First-principles data

## magnesium oxide (MgO) (space group Fm-3m), v_O–C_O, in the lowest-energy configuration along its migration path
DFT (PBEsol) results
remark: a rival form or path lies close; not checked against measurements
lowest principal value of the elastic dipole (positive if it expands the crystal) (charge -2, Fermi level at the valence band top): 15.9 eV
middle principal value of the elastic dipole (positive if it expands the crystal) (charge -2, Fermi level at the valence band top): 17.5 eV
highest principal value of the elastic dipole (positive if it expands the crystal) (charge -2, Fermi level at the valence band top): 17.9 eV